DFT results

At the HSE06 on r2SCAN geometries level, an In atom (bonded to 5 O at 2.09 to 2.15 Å) in non-crystalline In-Zn oxide of metal composition In:Zn = 2:1 (no defects, quench #6) (remark: such values missed their lab check, which had only other elements; a learned potential made the glass) shows a C_Q(¹¹⁵In) of 140 MHz.

According to RPBE//rev-vdW-DF2, adsorbed Al(CH<sub>3</sub>)<sub>2</sub>F on Al/Ru-terminated RuAl(110) (remark: the same calculation in rev-vdW-DF2 missed its lab check; some starts fell apart, so it may be short-lived) has an E<sub>ads</sub> (negative if bound) of -0.80 eV and a formation energy taking Al(s), CH<sub>4</sub>(g), HF(g) and H<sub>2</sub>(g) as the reference states of -0.77 eV.

According to PBEsol on HSE06 geometries, the point defect Sc<sub>Mg</sub> in magnesium oxide (charge 0, spin 1/2, about D4h symmetry, nucleus: O with 5 Mg at 2.08 to 2.13 Å and 1 Sc at 2.14 Å, 2.14 Å from the atom with the most spin, mean of 2 alike) (remark: not a gapped ground state in this method) has an isotropic hyperfine parameter a for ¹⁷O of -16.7 MHz, an electron–nuclear dipolar coupling constant T for ¹⁷O (A∥ = A<sub>iso</sub> + 2T) of -0.25 MHz, a C<sub>Q</sub>(¹⁷O) of 0.58 MHz and a local spin population from Voronoi analysis of 0.003 electrons.

According to DFT-r2SCAN, an In atom (bonded to 5 O; 3.49 Å from the defect) at interstitial H (charge +1; as a hydroxyl; nearest metals In at 2.6 Å, In at 2.7 Å, In at 3.1 Å, In at 3.3 Å and In at 3.4 Å) in amorphous form of In<sub>2</sub>O<sub>3</sub> (remark: such values missed their lab check, which had only other elements; a learned potential made the glass; includes a lasting rearrangement of the glass) has a C_Q(¹¹⁵In) of 253 MHz and a η<sub>Q</sub> of 0.52.

According to rev-vdW-DF2, Cl loss from adsorbed NiCl<sub>2</sub> to give NiCl* and Cl* on the Al/Ni termination of NiAl(110) after preadsorption of 5.3 C<sub>2</sub>H<sub>5</sub>/nm² (simulation cell of 0.94 nm² in the surface plane) (remark: the layer has a lower arrangement that the search missed; the saddle has no imaginary mode on a rigid slab; counts from the reactant's rearranged layer; the top may be too high, as its layer is in a higher form than the reactant's) has a d<sub>TS</sub>(Ni-Cl), breaking bond of 2.54 Å, a Q<sub>ads</sub>^TS (Bader, net) of -1.64 e and an E<sub>ZPE</sub>(TS) − E<sub>ZPE</sub>(IS) of -0.02 eV.

At the DFT-r2SCAN level, an O vacancy plus H close to the interface between orthorhombic-phase Hf<sub>0.5</sub>Zr<sub>0.5</sub>O<sub>2</sub>(100) and amorphous SiO<sub>2</sub> (depth in a-SiO<sub>2</sub> = 1.9 Å, relative to interface 1) (remark: one site in one model; the passivant doesn't stay bonded at the defect; the same calculation in HSE06 missed its lab check) shows a (+1/-1) charge transition level above the VBM of orthorhombic Hf<sub>0.5</sub>Zr<sub>0.5</sub>O<sub>2</sub> of 3.31 eV.

According to PBEsol on HSE06 geometries, Ti on Hf's site next to interstitial H in HfZrO4 in Pc (polar orthorhombic phase, Hf and Zr in alternate (001) planes, charge -3, spin 1, about C1 symmetry, nucleus: Ti with 7 O at 2.18 to 2.42 Å, part of the defect and with the most spin) has a local spin population from Voronoi analysis of 1.431 electrons.

At the DFT-PBEsol level, Mo4 adsorbed on single-layer 1T-SnS<sub>2</sub> (minimum-energy configuration found, non-reacted with the surface) (remark: the same calculation in r2SCAN+rVV10 missed its lab check; rests on an intact structure that is metastable against reacting with the surface; a cluster reacted with the surface in this method; the flat form isn't level) shows an energy gain per atom on clustering of isolated adatoms (positive if clustering is favourable) of -0.45 eV.

At the RPBE level, defect-free bcc Mo (tensile test along the (110) normal at 0 K with fixed in-plane lattice parameters and no shear, slip prevented by using the smallest cell, tension taken as positive) shows a σ<sub>n</sub> at ε = 18% of 37.4 GPa, a σ<sub>n</sub> at ε = 21% of 39.4 GPa, a σ<sub>n</sub> at ε = 24% of 40.5 GPa, a σ<sub>n</sub> at ε = 27% of 40.9 GPa, a σ<sub>n</sub> at ε = 27.75% of 40.9 GPa and a σ<sub>n</sub> at ε = 28.5% of 40.9 GPa.

According to r2SCAN-D4//ωB97X-D3(BJ), the gas-phase ligand exchange Rh(Me-amd)(CO)2 + Si2H6 → RhH(CO)2 + CH3NC(CH3)N(CH3)SiH2SiH3 (Me-amd: N,N'-dimethylacetamidinate) (remark: not checked against measurements; the saddle lies below the separated products) has an activation enthalpy at 298 K relative to the separated reactants on the singlet surface of 37.7 kJ mol⁻¹.

At the LC-ωPBE-D3(BJ)/SMD//B3LYP-D4 level, Al–N bond cleavage in Al(OH)F(H<sub>2</sub>O)-NHAl(OH)<sub>2</sub>(H<sub>2</sub>O) (a cluster model of AlN) by HCl in aqueous solution (3 extra explicit H2O, [preassociated etchant] = 1 M, via initial coordination of the entering group to the metal) (remark: this method missed its lab check; includes the metal's uptake of water; the metal may hold too few waters; forms with a further bridge, which can be much lower, were left out) shows a complexation free energy at 25 °C (reactant complex minus separated reactants) of -59.7 kJ mol⁻¹, an activation free energy from the separated reactants to the first transition state (Al–Cl bond formation) at 25 °C of -8.4 kJ mol⁻¹, a free energy at 25 °C of the intermediate with the bond unbroken and a new non-aqua ligand on the metal centre, relative to the isolated reactants of -41.0 kJ mol⁻¹, a ΔG(TS2, Al–N cleavage + H transfer) vs. separated reactants at 25 °C of 27.7 kJ mol⁻¹ and a ΔG of the product complex vs. separated reactants (25 °C) of -79.6 kJ mol⁻¹.

At the r2SCAN+rVV10//rev-vdW-DF2 level, SiHCl<sub>2</sub> on Si-terminated tetragonal MoSi<sub>2</sub>(112) with 14.5 preadsorbed F atoms per nm² (simulation cell of 1.24 nm² in the surface plane) (remark: the same calculation in rev-vdW-DF2 missed its lab check on clean surfaces; the surface itself rearranges; the layer rearranges into a higher form than its reference, and a lower one may exist; an adsorbed state may be short-lived; the layer has a lower arrangement that the search missed; may include a further rebuilding of the surface) shows a formation energy taking HCl(g), SiH<sub>4</sub>(g) and H<sub>2</sub>(g) as reference states of -1.61 eV and a ΔE<sub>ads</sub> relative to the clean surface (positive = weaker adsorption) of 1.13 eV.

According to r2SCAN on HSE06 geometries, C on O's site next to S on O's site in monoclinic HfO2 in P21/c (charge +1, spin 1/2, on the O site with 3 Hf at a mean 2.08 Å and the O site with 3 Hf at a mean 2.08 Å, about C1 symmetry, nucleus: O with 3 Hf at 2.04 to 2.27 Å, 2.71 Å from the atom with the most spin) (remark: in a test radical the isotropic part was over 25% off the all-electron value) has an isotropic hyperfine parameter a for ¹⁷O of -9.52 MHz and an electron–nuclear dipolar coupling constant T for ¹⁷O (A∥ = A<sub>iso</sub> + 2T) of -5.58 MHz.

According to ωB97M-V/C-PCM//B3LYP-D4, the H<sub>3</sub>PO<sub>4</sub>-induced splitting of the Si–N bond in a water-solvated silicon nitride cluster (SiF<sub>3</sub>-NHSiH<sub>3</sub>) (1 explicit waters beyond the reactants, c(etchant) = 1 mol/L, associative) (remark: this method missed its lab check; the change with temperature is unreliable; ωB97M-V's Si-N barriers are far below those from measured etch rates) has a base-10 logarithm of the per-bond Eyring rate in s⁻¹ at 80 °C and an etchant concentration of 1 mol L⁻¹ of 6.3 and a base-10 logarithm of the per-bond Eyring rate in s⁻¹ at 160 °C and an etchant concentration of 1 mol L⁻¹ of 6.4.

At the HSE06 on r2SCAN geometries level, an In atom (bonded to 6 O at 2.09 to 2.33 Å) in non-crystalline In-Zn oxide of metal composition In:Zn = 5:1 (no defects, quench #6) (remark: such values missed their lab check, which had only other elements; a learned potential made the glass; the sign means little, as η is near 1) shows a C_Q(¹¹⁵In) of 188 MHz.

According to RPBE ΔSCF on r2SCAN+rVV10 geometries, a Co atom (in C12H10Co2O6; bonded to 5 C and Co, and to Al of the surface; one of 2 alike) of reacted dicobalt hexacarbonyl tert-butylacetylene (rearranged) on bare Al(111) slab (adsorption density 0.91 nm⁻²) (remark: its lab check passed, but had no case like this; its calibration, in a metal, may not carry over; other products may be lower; less sure for a transition metal in a compound) has a Co 2p3/2 core-level binding energy (CLBE, Fermi-level reference, aligned to one measured peak) of 780.11 eV.

At the DFT-PBEsol level, Pt(111) with 0.25 ML of adsorbed N (remark: the added element's arrangement is assumed) shows a work function Φ of 5.9 eV.

According to ωB97M-V//ωB97X-D3(BJ), the gas-phase conversion of In(CH<sub>3</sub>)<sub>2</sub>I to In(CH<sub>3</sub>)I<sub>2</sub> via protonolysis by HI with release of CH<sub>4</sub> has an enthalpy of reaction at 298 K of -155.5 kJ mol⁻¹, a Gibbs free energy change for the reaction at 100 °C and 1 bar of -149.8 kJ mol⁻¹, a Gibbs free energy change for the reaction at 200 °C and 1 bar of -148.1 kJ mol⁻¹, a Gibbs free energy change for the reaction at 300 °C and 1 bar of -146.2 kJ mol⁻¹ and a Gibbs free energy change for the reaction at 400 °C and 1 bar of -144.1 kJ mol⁻¹.

At the DFT-r2SCAN level, W diffusion along the coincidence interface of Ir(111) with Ti-terminated TiN(111) (matched at 16:13 surface cells, rotated by 13.9°, TiN strained by 0.8% and 0.8%) (remark: this method missed its lab check; an idealized interface; metastable, as the host can rebuild around the defect) shows a segregation energy referenced to the solute's lowest-energy site in bulk Ir (negative values favor segregation) of 0.25 eV.

At the r2SCAN-D4//ωB97X-D3(BJ) level, the gas-phase protolysis Ru(EtCp)(dmpd) + HI → Ru(dmpd)I + EtCpH (EtCpH: 1-ethylcyclopentadiene, dmpd: 2,4-dimethylpentadienyl) (remark: the same calculation in ωB97M-V missed its lab check on transition metals' reaction enthalpies) shows an enthalpy of reaction at 298 K of 114.0 kJ mol⁻¹.

At the HSE06 on r2SCAN+rVV10 geometries level, polar orthorhombic (Pca21) ZrO2 with N on 3.12% of the anion sites and F on 3.12% of the anion sites (stress-free, Zr32O60N2F2 cell, uniform polarization reversal with the polar and spacer layers swapping roles) (remark: not checked against measurements) shows a ΔE<sub>sw</sub> (switching barrier) of 64.6 meV per formula unit.

At the HSE06 on r2SCAN geometries level, a Zn atom (bonded to 4 O; 3.14 Å from the defect) at interstitial H (charge -1; as a hydroxyl; nearest metals Zn at 2.4 Å, Ga at 2.4 Å, Ga at 2.6 Å, Ga at 2.8 Å and Zn at 3.1 Å) in a-In–Ga–Zn–O with cation ratio In:Ga:Zn = 1:3:6 (remark: such values missed their lab check; a learned potential made the glass; metals trap two of the electrons, and in HSE06 such forms are almost never as stable as charge +1) shows a ⁶⁷Zn C_Q of -14.5 MHz.

At the rev-vdW-DF2//r2SCAN+rVV10 level, Cl-covered Ta(110) at a coverage of 3.3 Cl atoms/nm², starting from the clean surface (lateral cell area of 0.92 nm²) (remark: r2SCAN+rVV10 missed its lab check on level shifts) shows a Φ of 4.51 eV and a work function change upon surface modification of -0.42 eV.

At the PBEsol on HSE06 geometries level, the Ca<sub>Zr</sub>–V<sub>O</sub> complex in baddeleyite (zirconia) (charge -1, spin 1/2, on the O site with 3 Zr at a mean 2.09 Å, about C1 symmetry, nucleus: Zr with 6 O at 2.04 to 2.26 Å, with the most spin) (remark: not checked against measurements) shows a ⁹¹Zr quadrupole coupling constant C<sub>Q</sub> of -48.8 MHz.